Calculated properties

Formula & System & Functional & Remark & (-1/-2) charge transition level above the a-In3GaZn2O8 VBM [eV] \\
\hline
Zn_Hf defect near the interface between amorphous HfO2 and the amorphous In3GaZn2O8 beneath it & site in the amorphous HfO2 film, 1.7 Å off interface 2, CN = 6 (O) & HISS & one site in one model; a metastable level in HSE06; not converged with the cell's size; the same calculation in HSE06 missed its lab check & 1.91 \\